Calculated properties

Calculations on tetragonal Y2ScRh3 in P4/mmm, No. 123 with GGA-PBEsol yield a minimum optical phonon frequency ω_min at the Γ point (imaginary modes negative) of 73.16 cm⁻¹, a phonon-limited basal-plane resistivity at 300 K of 5.621 uOhm cm, a ρ_ph(300 K) along c of 5.558 uOhm cm, a dimensionless electron–phonon coupling λ_el-ph of 0.111 and an electronic MFP λ_e (T = 300 K) of 26.53 nm.
With GGA-PBEsol, we obtain for monoclinic ordered Ba0.5Ca0.5AuAs0.75P0.25 in Cm, No. 8 (under an applied pressure of 3 GPa) a minimum optical phonon frequency ω_min at the Γ point (imaginary modes negative) of 42.84 cm⁻¹.
Calculations on trigonal KCaBiI6 in P312, No. 149 (+0.8% (0001) biaxial strain) with GGA-PBEsol yield a minimum optical phonon frequency ω_min at the Γ point (imaginary modes negative) of 13.37 cm⁻¹, an orientationally averaged electronic relative permittivity ε_r,∞ of 4.246, an isotropically averaged refractive index n(λ → ∞) of 2.061 and a double refraction (n_e − n_o) of -0.125.
Calculations on tetragonal ZrTi2W in P4/mmm, No. 123 with PET-OMat-S (machine-learned potential) yield a minimum optical phonon frequency ω_min at the Γ point (imaginary modes negative) of 93.58 cm⁻¹.
With GGA-PBEsol, we obtain for tetragonal Ag2Zn in I4/mmm, No. 139 (-1.2% (100) biaxial strain) a minimum optical phonon frequency ω_min at the Γ point (imaginary modes negative) of 94.80 cm⁻¹.
Calculations on Ta2GaC MAX phase in P63/mmc (-2.4% biaxial strain in the (0001) plane) with SevenNet-l3i5 (machine-learned potential) yield a minimum optical phonon frequency ω_min at the Γ point (imaginary modes negative) of 44.86 cm⁻¹.
Calculations on monoclinic InTaO4 in C2/m, No. 12 (uniaxial strain ∥ [010]: -0.75%) with GGA-PBEsol yield a minimum optical phonon frequency ω_min at the Γ point (imaginary modes negative) of 70.62 cm⁻¹, an orientationally averaged electronic relative permittivity ε_r,∞ of 4.275 and an isotropically averaged refractive index n(λ → ∞) of 2.068.
Calculations on TaMo2N3 in Amm2 with PET-OMAD-S (machine-learned potential) yield a minimum optical phonon frequency ω_min at the Γ point (imaginary modes negative) of 133.8 cm⁻¹.